Computed values

PBEsol on rescaled r2SCAN geometries run on Ir (Fm-3m), Al-O pair (Al on Ir's site and O off-centre on a vacant Ir site), 108-site supercell, 4.57 Å apart, on lattice sites 3.85 Å apart, sharing no host neighbours, O beside 3 Ir (remark: the same calculation in r2SCAN missed its lab check on indium's pairs in Cu and Ag; may include binding to the vacancy beside O) finished: binding energy (positive for attraction) = -0.153 eV
HSE06+rVV10 on r2SCAN+rVV10 geometries run on one Zr atom on free-standing pristine graphene (remark: the same calculation in r2SCAN+rVV10 missed its lab check) finished: E_bind at the most favourable binding site, free-atom reference, positive when bound = 2.01 eV, relative energy of the permeation transition state (reference: isolated atom) = 5.56 eV
RPBE on r2SCAN+rVV10 geometries run on one Ni atom on free-standing monolayer 1H-MoS2 with one S vacancy in the upper face, at 2% biaxial tension (remark: the same calculation in r2SCAN+rVV10 missed its lab check) finished: E_bind at the most favourable binding site, free-atom reference, positive when bound = 3.70 eV, relative energy of the permeation transition state (reference: isolated atom) = -0.26 eV, energy of the most strongly bound site measured from the adatom state on the pristine sheet = -0.96 eV, energy at the through-sheet saddle point with respect to an adatom on the defect-free sheet = 2.47 eV
rev-vdW-DF2 on r2SCAN+rVV10 geometries run on single Pt atom on suspended graphene with a hexavacancy (one C6 ring missing) whose 6 rim atoms are each saturated with one F (remark: the same calculation in r2SCAN+rVV10 missed its lab check; a lower state that displaces an atom of the sheet isn't counted) finished: E_bind at the most favourable binding site, free-atom reference, positive when bound = 2.30 eV, energy of the most strongly bound site measured from the adatom state on the pristine sheet = -0.45 eV
rev-vdW-DF2 on r2SCAN+rVV10 geometries run on one Cu atom on free-standing monolayer 1H-MoS2 with two S vacancies, one in each face and as close as they can be, at 4% biaxial tension (remark: the same calculation in r2SCAN+rVV10 missed its lab check) finished: E_bind at the most favourable binding site, free-atom reference, positive when bound = 3.11 eV, relative energy of the permeation transition state (reference: isolated atom) = -2.08 eV, energy of the most strongly bound site measured from the adatom state on the pristine sheet = -1.41 eV, energy at the through-sheet saddle point with respect to an adatom on the defect-free sheet = -0.37 eV
r2SCAN+rVV10 run on one Cr atom on freestanding single-layer graphene hosting a DV(555-777) defect (remark: this method missed its lab check) finished: E_bind at the most favourable binding site, free-atom reference, positive when bound = 1.68 eV, relative energy of the permeation transition state (reference: isolated atom) = 1.58 eV, energy relative to bulk Cr at its deepest site = 2.07 eV, E_f of the penetration transition state (μ_Cr = bulk Cr) = 5.33 eV, energy of the most strongly bound site measured from the adatom state on the pristine sheet = -1.26 eV, energy at the through-sheet saddle point with respect to an adatom on the defect-free sheet = 2.00 eV
RPBE on rescaled r2SCAN geometries run on Cu (copper) (#225), F_Cu–P_Cu defect pair, 108-site supercell, 3.05 Å apart, on lattice sites 2.53 Å apart, sharing no host neighbours (remark: the same calculation in r2SCAN missed its lab check on indium's pairs in Cu and Ag) finished: binding energy (positive for attraction) = 0.248 eV
rev-vdW-DF2 on r2SCAN+rVV10 geometries run on lone Bi atom on a substrate-free h-BN monolayer having a divacancy (remark: the same calculation in r2SCAN+rVV10 missed its lab check) finished: E_bind at the most favourable binding site, free-atom reference, positive when bound = 5.06 eV, relative energy of the permeation transition state (reference: isolated atom) = -2.43 eV, energy of the most strongly bound site measured from the adatom state on the pristine sheet = -4.88 eV, energy at the through-sheet saddle point with respect to an adatom on the defect-free sheet = -2.25 eV
HSE06+rVV10 on r2SCAN+rVV10 geometries run on individual Ag atom on a free-standing 1H-MoSe2 membrane with a defect cut from its upper face by removing one Mo and three Se atoms bonded to it (remark: the same calculation in r2SCAN+rVV10 missed its lab check) finished: E_bind at the most favourable binding site, free-atom reference, positive when bound = 2.81 eV, relative energy of the permeation transition state (reference: isolated atom) = -2.47 eV, energy of the most strongly bound site measured from the adatom state on the pristine sheet = -2.08 eV, energy at the through-sheet saddle point with respect to an adatom on the defect-free sheet = -1.74 eV
RPBE on r2SCAN+rVV10 geometries run on isolated Hf atom on substrate-free 1T-PtSe2 single layer with a cross-layer Se vacancy pair on nearest-neighbour top and bottom sites (remark: the same calculation in r2SCAN+rVV10 missed its lab check; a lower state that displaces an atom of the sheet isn't counted) finished: E_bind at the most favourable binding site, free-atom reference, positive when bound = 7.44 eV
rev-vdW-DF2 on r2SCAN+rVV10 geometries run on one Rh atom on free-standing pristine monolayer h-BN, at 4% biaxial tension (remark: the same calculation in r2SCAN+rVV10 missed its lab check) finished: E_bind at the most favourable binding site, free-atom reference, positive when bound = 1.62 eV, relative energy of the permeation transition state (reference: isolated atom) = 3.20 eV
HSE06+rVV10 on r2SCAN+rVV10 geometries run on single Ir atom on suspended graphene with a hexavacancy (one C6 ring missing) whose 6 rim atoms are each saturated with one F (remark: the same calculation in r2SCAN+rVV10 missed its lab check; a lower state that displaces an atom of the sheet isn't counted) finished: E_bind at the most favourable binding site, free-atom reference, positive when bound = 1.82 eV, energy of the most strongly bound site measured from the adatom state on the pristine sheet = -0.64 eV
RPBE on r2SCAN+rVV10 geometries run on one Sn atom on free-standing monolayer 1H-MoS2 with O in place of one S of the upper face (remark: the same calculation in r2SCAN+rVV10 missed its lab check) finished: E_bind at the most favourable binding site, free-atom reference, positive when bound = 0.62 eV, relative energy of the permeation transition state (reference: isolated atom) = 5.35 eV, energy of the most strongly bound site measured from the adatom state on the pristine sheet = 0.02 eV, energy at the through-sheet saddle point with respect to an adatom on the defect-free sheet = 5.99 eV
RPBE on r2SCAN+rVV10 geometries run on one Co atom adsorbed on 6% biaxially tensile-strained free-standing monolayer h-BN with a single B vacancy (remark: the same calculation in r2SCAN+rVV10 missed its lab check) finished: E_bind at the most favourable binding site, free-atom reference, positive when bound = 8.02 eV, energy of the most strongly bound site measured from the adatom state on the pristine sheet = -7.75 eV
r2SCAN+rVV10 run on Pb single atom on suspended monolayer h-BN with a single V_B defect (remark: this method missed its lab check) finished: E_bind at the most favourable binding site, free-atom reference, positive when bound = 6.30 eV, relative energy of the permeation transition state (reference: isolated atom) = -1.60 eV, energy relative to bulk Pb at its deepest site = -3.20 eV, E_f of the penetration transition state (μ_Pb = bulk Pb) = 1.50 eV, energy of the most strongly bound site measured from the adatom state on the pristine sheet = -5.77 eV, energy at the through-sheet saddle point with respect to an adatom on the defect-free sheet = -1.07 eV
RPBE on r2SCAN+rVV10 geometries run on single Na atom on unsupported pristine trigonal-prismatic (1H) monolayer MoS2 at 6% equibiaxial tensile strain (remark: the same calculation in r2SCAN+rVV10 missed its lab check) finished: E_bind at the most favourable binding site, free-atom reference, positive when bound = 1.73 eV, relative energy of the permeation transition state (reference: isolated atom) = 2.80 eV
HSE06+rVV10 on r2SCAN+rVV10 geometries run on one Zn atom on free-standing monolayer 1H-MoSe2 with a vacancy of one Mo and all its six Se neighbours (remark: the same calculation in r2SCAN+rVV10 missed its lab check; the empty opening is metastable) finished: E_bind at the most favourable binding site, free-atom reference, positive when bound = 3.12 eV, energy of the most strongly bound site measured from the adatom state on the pristine sheet = -2.89 eV
HSE06+rVV10 on r2SCAN+rVV10 geometries run on K on pristine free-standing 1L h-BN (single atom) (remark: the same calculation in r2SCAN+rVV10 missed its lab check) finished: E_bind at the most favourable binding site, free-atom reference, positive when bound = 0.19 eV, relative energy of the permeation transition state (reference: isolated atom) = 11.37 eV
r2SCAN+rVV10 run on single Pd atom on freestanding monolayer h-BN with a tetravacancy (one B and its three nearest neighbours missing) (remark: this method missed its lab check) finished: E_bind at the most favourable binding site, free-atom reference, positive when bound = 4.39 eV, energy relative to bulk Pd at its deepest site = 0.05 eV, energy of the most strongly bound site measured from the adatom state on the pristine sheet = -3.09 eV
r2SCAN+rVV10 run on single K atom on free-standing monolayer 1H-MoS2 with a single Mo vacancy (remark: this method missed its lab check) finished: E_bind at the most favourable binding site, free-atom reference, positive when bound = 3.59 eV, relative energy of the permeation transition state (reference: isolated atom) = -0.83 eV, energy relative to bulk K at its deepest site = -2.67 eV, E_f of the penetration transition state (μ_K = bulk K) = 0.09 eV, energy of the most strongly bound site measured from the adatom state on the pristine sheet = -1.65 eV, energy at the through-sheet saddle point with respect to an adatom on the defect-free sheet = 1.11 eV
rev-vdW-DF2 on r2SCAN+rVV10 geometries run on one In atom on a free-standing octahedral (1T) TiS2 monolayer missing one S atom from its upper face (remark: the same calculation in r2SCAN+rVV10 missed its lab check) finished: E_bind at the most favourable binding site, free-atom reference, positive when bound = 2.82 eV, relative energy of the permeation transition state (reference: isolated atom) = 0.01 eV, energy of the most strongly bound site measured from the adatom state on the pristine sheet = 0.08 eV, energy at the through-sheet saddle point with respect to an adatom on the defect-free sheet = 2.91 eV
HSE06+rVV10 on r2SCAN+rVV10 geometries run on one Pd atom on a suspended graphene membrane with two adjacent carbon atoms missing (remark: the same calculation in r2SCAN+rVV10 missed its lab check) finished: E_bind at the most favourable binding site, free-atom reference, positive when bound = 4.41 eV, relative energy of the permeation transition state (reference: isolated atom) = -4.34 eV, energy of the most strongly bound site measured from the adatom state on the pristine sheet = -3.22 eV, energy at the through-sheet saddle point with respect to an adatom on the defect-free sheet = -3.15 eV
HSE06+rVV10 on r2SCAN+rVV10 geometries run on individual Al atom on a free-standing 1H-MoS2 membrane with a defect cut from its upper face by removing one Mo and three S atoms bonded to it (remark: the same calculation in r2SCAN+rVV10 missed its lab check) finished: E_bind at the most favourable binding site, free-atom reference, positive when bound = 4.82 eV, energy of the most strongly bound site measured from the adatom state on the pristine sheet = -3.14 eV
PBEsol on rescaled r2SCAN geometries run on Al (aluminum) (#225), interstitial-substitutional O-P pair (P on the Al site), cell with 108 lattice sites, defect–defect distance 4.57 Å, 1 bridging host atom, O 4-fold coordinated to Al (remark: not checked against measurements; takes r2SCAN's k-mesh correction, which is too large for this functional) finished: binding energy (positive for attraction) = 0.040 eV